CrReO4 (C2/m) / r2SCAN+U / elastic constant (C11) 313 GPa / elastic constant (C12) 153 GPa / elastic constant (C13) 246 GPa / elastic constant (C22) 421 GPa / elastic constant (C23) 177 GPa / elastic constant (C33) 367 GPa
YCo2Zn5 (Immm) / r²SCAN / elastic constant (C44) 29.6 GPa / elastic constant (C55) 45.3 GPa / elastic constant (C66) 55.1 GPa
YMg3Cu (Cmmm) / r²SCAN / elastic constant (C44) 47.5 GPa / elastic constant (C55) 55.1 GPa / elastic constant (C66) 21.8 GPa
C6H8AgBrN2 (P21/c) / r2SCAN+rVV10 / elastic constant (C11) 20.1 GPa / elastic constant (C12) 13.7 GPa / elastic constant (C13) 16.6 GPa / elastic constant (C22) 20.9 GPa / elastic constant (C23) 12.3 GPa / elastic constant (C33) 27.2 GPa
Na3CrCl6 (P-31c) / r2SCAN+U / elastic constant (C11) 34.8 GPa / elastic constant (C12) 18.3 GPa / elastic constant (C13) 14.8 GPa / elastic constant (C33) 36.3 GPa / elastic constant (C44) 11.0 GPa / elastic constant (C15) 1.4 GPa
kieserite-type MgSeO4·H2O (C2/c) / r²SCAN / elastic constant (C46) 6.0 GPa
In2Te2S (Imm2) / r2SCAN+rVV10 / elastic constant (C11) 55.7 GPa / elastic constant (C12) 6.6 GPa / elastic constant (C13) 16.7 GPa / elastic constant (C22) 74.2 GPa / elastic constant (C23) 17.5 GPa / elastic constant (C33) 26.1 GPa
HoMn4Al8 (I4/mmm) / r²SCAN / elastic constant (C11) 241 GPa / elastic constant (C12) 29.3 GPa / elastic constant (C13) 33.3 GPa / elastic constant (C33) 202 GPa / elastic constant (C44) 77.0 GPa / elastic constant (C66) 73.9 GPa